Calculated properties

GGA-PBEsol gives cubic Rh<sub>7</sub>Ga [Fm-3m] (uniaxially strained by +1.6% along [001]) a lowest Γ-point phonon frequency excluding acoustic modes (imaginary reported as negative) of 111.5 cm-1.

r²SCAN gives wurtzite cadmium telluride (applied [11-20]–[1-100] shear of +4.5%) a lowest Γ-point phonon frequency excluding acoustic modes (imaginary reported as negative) of 27.80 cm-1.

GGA-PBEsol predicts that tetragonal SrLu<sub>2</sub>S<sub>2</sub>H<sub>4</sub> [I4/mmm] (uniaxially strained by +0.5% along [100]) has a lowest Γ-point phonon frequency excluding acoustic modes (imaginary reported as negative) of 70.71 cm-1.

r2SCAN+D3(BJ) predicts that tetragonal PtZnSi<sub>4</sub>N<sub>4</sub> [P4<sub>2</sub>/mcm] has a lowest Γ-point phonon frequency excluding acoustic modes (imaginary reported as negative) of -42.94 cm-1, a mean high-frequency relative permittivity of 4.491 and a directionally averaged long-wavelength refractive index of 2.119.

PET-MAD-S 1.6 (machine-learned potential) gives hexagonal W<sub>2</sub>P<sub>3</sub> [P-6m2] a lowest Γ-point phonon frequency excluding acoustic modes (imaginary reported as negative) of 114.6 cm-1.

GGA-PBEsol predicts that tetragonal ordered Zr<sub>2</sub>Ge<sub>0.5</sub>Si<sub>0.5</sub> [I422] (biaxially strained by -1.5% in the (100) plane) has a lowest Γ-point phonon frequency excluding acoustic modes (imaginary reported as negative) of 136.8 cm-1.

r²SCAN gives In2Al3As2Sb3 [R3m] (-1.5% biaxial strain in the (0001) plane) a lowest Γ-point phonon frequency excluding acoustic modes (imaginary reported as negative) of 35.16 cm-1.

r²SCAN predicts that monoclinic Pb<sub>2</sub>MgSnSe<sub>4</sub> [P2/m] has a lowest Γ-point phonon frequency excluding acoustic modes (imaginary reported as negative) of 32.90 cm-1.

SevenNet-0 (machine-learned potential) predicts that NaPbIrH6 [F-43m] has a lowest Γ-point phonon frequency excluding acoustic modes (imaginary reported as negative) of 28.11 cm-1.

SG4 predicts that monoclinic yttrium pentaphosphide [P2<sub>1</sub>/m] has a lowest Γ-point phonon frequency excluding acoustic modes (imaginary reported as negative) of 105.1 cm-1.

HSE gives monoclinic Cd<sub>4</sub>Mg<sub>2</sub>Se<sub>3</sub>STe<sub>2</sub> [C2] a lowest Γ-point phonon frequency excluding acoustic modes (imaginary reported as negative) of 42.22 cm-1.

optB88-vdW gives orthorhombic copper(I) dicyanamide [Cmcm] a lowest Γ-point phonon frequency excluding acoustic modes (imaginary reported as negative) of 16.62 cm-1.

r²SCAN predicts that monoclinic ordered In<sub>0.75</sub>Ga<sub>0.25</sub>As<sub>0.75</sub>Sb<sub>0.25</sub> [Pm] (cell parameters taken from In<sub>3</sub>GaP<sub>3</sub>Sb) has a lowest Γ-point phonon frequency excluding acoustic modes (imaginary reported as negative) of 23.70 cm-1.

GGA-PBEsol gives AlInGa2Sb3As [Cm] a lowest Γ-point phonon frequency excluding acoustic modes (imaginary reported as negative) of 49.85 cm-1.

r2SCAN+D3(BJ) gives monoclinic ZrSe<sub>2</sub>I<sub>2</sub> [C2/m] a lowest Γ-point phonon frequency excluding acoustic modes (imaginary reported as negative) of 45.62 cm-1.

PET-MAD-S 1.6 (machine-learned potential) gives tetragonal RbCsCaH<sub>4</sub> [I4mm] a lowest Γ-point phonon frequency excluding acoustic modes (imaginary reported as negative) of 55.97 cm-1.

HSE gives rhombohedral Li<sub>2</sub>TlBiBr<sub>6</sub> [R-3] a lowest Γ-point phonon frequency excluding acoustic modes (imaginary reported as negative) of 27.71 cm-1.

r²SCAN gives tetragonal In<sub>2</sub>PdNi [P4/mmm] a lowest Γ-point phonon frequency excluding acoustic modes (imaginary reported as negative) of 48.05 cm-1.

r²SCAN predicts that gamma-MoC [P-6m2] (+2% biaxial strain in the (10-10) plane) has a lowest Γ-point phonon frequency excluding acoustic modes (imaginary reported as negative) of 450.4 cm-1.

GGA-PBEsol predicts that hexagonal BaZnBO<sub>3</sub>F [P-6] ((11-20) plane strained biaxially by +3%, remaining dimensions unchanged) has a lowest Γ-point phonon frequency excluding acoustic modes (imaginary reported as negative) of 87.43 cm-1, a mean high-frequency relative permittivity of 3.068 and a directionally averaged long-wavelength refractive index of 1.752.

r²SCAN gives Fe2C [I4/mcm] a lowest Γ-point phonon frequency excluding acoustic modes (imaginary reported as negative) of 154.2 cm-1.

HSE gives Mg3HgTe4 [P-43m] a lowest Γ-point phonon frequency excluding acoustic modes (imaginary reported as negative) of 35.61 cm-1.

r²SCAN predicts that tetragonal Si<sub>7</sub>C [I-42m] (pressurized to 2.5 GPa) has a lowest Γ-point phonon frequency excluding acoustic modes (imaginary reported as negative) of 179.7 cm-1, an orientation-averaged phonon thermal conductivity at room temperature of 100.9 W m-1 K-1, a lattice thermal conductivity perpendicular to the c axis at room temperature of 105.6 W m-1 K-1, a κ<sub>L</sub>,c(300 K) of 91.55 W m-1 K-1 and a mean phonon thermal conductivity κ<sub>ph</sub> at room temperature, excluding phonon-isotope scattering of 106.7 W m-1 K-1.

HSE gives trigonal ordered ZnS<sub>0.5</sub>Te<sub>0.5</sub> [P3m1] ((11-20) plane strained biaxially by +2.4%, remaining dimensions unchanged) a lowest Γ-point phonon frequency excluding acoustic modes (imaginary reported as negative) of 30.51 cm-1.